First-principles data

Calculations on ordered Al0.6Ga0.4Sb0.4As0.6 (space group Cm, no. 8) ((001) plane strained biaxially by +1%) with HSE06 yield a lowest zone-center optical phonon frequency (negative if imaginary) of 58.38 1/cm.

With PBEsol, we obtain for NiPdZn2As2 (space group P-4m2) (+1.5% uniaxial strain along [100]) a lowest zone-center optical phonon frequency (negative if imaginary) of 66.12 1/cm.

With PBEsol, we obtain for ScPd2Mg2 (space group P-3m1, no. 164) a lowest zone-center optical phonon frequency (negative if imaginary) of 121.7 1/cm, a basal-plane ρe-ph at 300 K of 14.02 uOhm cm, a phonon-limited resistivity along the c axis at 300 K of 14.06 uOhm cm, an electron-phonon coupling strength λ of 0.306 and an electronic MFP λe (T = 300 K) of 9.354 nm.

With r2SCAN, we obtain for ordered In0.5Al0.5P0.25As0.75 (space group P3m1, no. 156) ((10-10) plane strained biaxially by +2.4%) a lowest zone-center optical phonon frequency (negative if imaginary) of 44.13 1/cm.

With SevenNet-l3i5 (machine-learned potential), we obtain for ordered In0.25Ga0.5Al0.25Sb (space group P-42m, no. 111) ((001) plane strained biaxially by -1%) a lowest zone-center optical phonon frequency (negative if imaginary) of 46.80 1/cm.

With rev-vdW-DF2, we obtain for InTe (space group R3m) (-4.5% biaxial strain in the (0001) plane) a lowest zone-center optical phonon frequency (negative if imaginary) of 31.79 1/cm.

With PBEsol, we obtain for MoSi2 (space group P4/mmm, no. 123) a lowest zone-center optical phonon frequency (negative if imaginary) of 202.6 1/cm.

Calculations on Mo2Si3C5 (space group R3m) with PBEsol yield a lowest zone-center optical phonon frequency (negative if imaginary) of 70.29 1/cm.